* Cu5ThSb3 in Cmcm, #63: r²SCAN+rVV10 net magnetic moment 0.00 μB per atom